First-principles data

Crystal; Space group; Theory; Density [g/cm³]; Energy above competing phases [meV/atom]
tetradymite-type Sb2Te2Se; R-3m; optB86b-vdW; 6.22; -10